* NdBiO$_{2}$Br$_{2}$ in P4/nmm, temperature: 300: HSE06+D3 κ$_{ph}$ at room temperature along the most thermally conductive direction, from the BTE at the HSE06 level 3.93 W m⁻¹ K⁻¹, isotopically pure mean κ$_{L}$ at room temperature (HSE06, BTE) 2.85 W m⁻¹ K⁻¹, relative contribution of four-phonon processes to the scattering of heat-carrying modes at room temperature, from the Boltzmann transport equation with HSE06 13.2 %, thermal-conductivity-weighted median phonon mean free path at room temperature from HSE06 BTE calculations 13.2 nm